## initially bare rutile TiO₂(110) surface at HCl coverage of 0.9 nm⁻², 1.15 nm² cell
RPBE//r2SCAN+rVV10 results
remark: sensitive to the slab's thickness
shift of the vacuum level from the unmodified surface (against the potential deep in the slab): 0.17 eV

## half-OH, half-H terminated Si(100)-(2×1) surface (one of each per dimer, every OH on the same side of the row) with F in place of 1.7 OH per nm², 1.18 nm² cell
r2SCAN+rVV10 results
remark: this method missed its lab check on level shifts
shift of the vacuum level from the unmodified surface (against the potential deep in the slab): 0.49 eV

## amorphous Al₂O₃ with OH (rearranged, 0.9 HCl adsorbed per nm²), 1.11 nm² cell
RPBE//r2SCAN+rVV10 results
remark: a rebuilt layer, which a real surface needn't reach; one patch of a glass that a learned potential made
shift of the vacuum level from the unmodified surface (against the potential deep in the slab): 0.92 eV

## structurally rearranged, initially clean (001) face of monoclinic HfO₂ with 0.9 oxygen atoms per square nanometer each replaced by 2 Br, 1.05 nm² cell
HSE06//r2SCAN+rVV10 results
shift of the vacuum level from the unmodified surface (against the potential deep in the slab): 0.33 eV